Calculations on perovskite SrZrO3 with 1 Al for Zr and 1 Nb for Zr in 8 formula units (lowest arrangement found, stress-free, space group P-1, pseudocubic axes a ≤ b ≤ c) with PBEsol on r2SCAN+rVV10 geometries (remark: not checked against measurements) yield a mean Born effective charge of O along a of -2.78 e, a mean Born effective charge of O along b of -2.77 e and a mean Born effective charge of O along c of -2.76 e.